With r²SCAN, we obtain for an Ag atom occupying an Cu site in amorphous Cu50Zr50 (site average) (remark: not checked against measurements; a learned potential made the glass; only 1 site gave a value; sites were chosen for an easy hop of the host's atom) an activation barrier for a jump into an adjacent vacant Cu site of 1.59 eV.